Q: What does r2SCAN meta-GGA give for CrCo3S4 (space group P-43m) (-1% (001) biaxial strain) (remark: doubtful: the average over energy may be far from the value at the Fermi level itself, and can even change the other way)?
A: The DOS near EF (about ±0.2 eV) is 0.810 states/eV per atom.

Q: What does DFT (PBEsol) give for Ni2AuIn4 (space group R-3m)?
A: The DOS near EF (about ±0.2 eV) is 0.482 states/eV per atom, the Voigt–Reuss–Hill shear modulus is 29.10 GPa, the Hill-averaged Young's modulus is 79.23 GPa, the elastic stiffness c11 is 119.5 GPa, the elastic stiffness c12 is 81.27 GPa and the elastic stiffness c13 is 79.45 GPa.

Task: estimate the PBEsol+SOC result for Co5Si (space group P-3m1).
Answer: DOS near EF (about ±0.2 eV) 1.504 states/eV per atom, highest spin magnetic moment among all atomic sites 1.660 μ_B and largest magnitude of the atomic orbital moment μL 0.086 μ_B

Task: estimate the GW (G0W0 from PBE) result for RuPt (space group P4/mmm) (+1.12% shear deformation between [001] and [100]).
Answer: DOS near EF (about ±0.2 eV) 1.367 states/eV per atom and mean Fermi speed 4.691 10⁵ m/s